Task: estimate the HSE06+SOC result for In0.4375Ga0.5625As0.875P0.125/InP (substrate: InP(110)).
Answer: electron barrier from the first layer into the second 0.283 eV, hole barrier from the first layer into the second 0.430 eV, theoretical first layer's gap 0.671 eV and theoretical second layer's gap 1.384 eV

Task: estimate the HSE06+SOC result for Al0.25Ga0.75As/In0.1875Al0.8125As (substrate: GaAs(001)).
Answer: electron barrier from the first layer into the second -0.042 eV, hole barrier from the first layer into the second 0.266 eV, theoretical first layer's gap 1.623 eV and theoretical second layer's gap 1.848 eV

Task: estimate the a dielectric-dependent hybrid+SOC result for K0.5Ag0.5NbO3/KTaO3 (substrate: K0.5Ag0.5NbO3(001)) (remark: this method failed a lab check: barrier for electrons).
Answer: electron barrier from the first layer into the second 0.595 eV

Task: estimate the HSE06+SOC result for In0.625Ga0.375As/In0.8125Ga0.1875As0.4375P0.5625 (substrate: InP(001)).
Answer: electron barrier from the first layer into the second 0.206 eV, hole barrier from the first layer into the second 0.246 eV, theoretical first layer's gap 0.536 eV and theoretical second layer's gap 0.988 eV

Q: What does a dielectric-dependent hybrid+SOC give for Ba0.5Pb0.5HfO3/BaSn0.25Ge0.75O3 (substrate: LaScO3(001)) (remark: this method failed a lab check: barrier for electrons)?
A: The electron barrier from the first layer into the second is -2.683 eV.

Q: What does HSE06+SOC give for AlN/In0.125Al0.75Ga0.125N on In0.0625Al0.9375N(0001)?
A: The electron barrier from the first layer into the second is -0.972 eV, the theoretical first layer's gap is 5.447 eV and the theoretical second layer's gap is 4.122 eV.

Q: What does HSE06+SOC give for Al0.3125Ga0.6875As/In0.0625Al0.9375As (substrate: GaAs(001))?
A: The electron barrier from the first layer into the second is -0.124 eV, the hole barrier from the first layer into the second is 0.329 eV, the theoretical first layer's gap is 1.718 eV and the theoretical second layer's gap is 1.923 eV.

Task: estimate the a dielectric-dependent hybrid+SOC result for La0.5Y0.5ScO3/BiLuO3 (substrate: SrZr0.75Ti0.25O3(001)) (remark: this method failed a lab check: barrier for electrons).
Answer: electron barrier from the first layer into the second -1.572 eV

Task: estimate the HSE06+SOC result for ZnS0.125Se0.875/Cd0.125Mg0.875S (substrate: GaAs(110)).
Answer: electron barrier from the first layer into the second 0.383 eV, hole barrier from the first layer into the second 1.337 eV, theoretical first layer's gap 2.336 eV and theoretical second layer's gap 4.055 eV

Q: What does HSE06+SOC give for In0.6875Al0.3125As/InAs0.1875P0.8125 on InP(001)?
A: The electron barrier from the first layer into the second is -0.057 eV, the hole barrier from the first layer into the second is 0.220 eV, the theoretical first layer's gap is 1.003 eV and the theoretical second layer's gap is 1.166 eV.

Q: What does HSE06+SOC give for In0.625Ga0.375As/Al0.625Ga0.375As0.25Sb0.75 on InP(001)?
A: The electron barrier from the first layer into the second is 1.039 eV, the hole barrier from the first layer into the second is -0.373 eV, the theoretical first layer's gap is 0.536 eV and the theoretical second layer's gap is 1.202 eV.

Task: estimate the HSE06+SOC result for AlN/In0.0625Al0.6875Ga0.25N on AlN(0001).
Answer: electron barrier from the first layer into the second -0.859 eV, theoretical first layer's gap 5.636 eV and theoretical second layer's gap 4.302 eV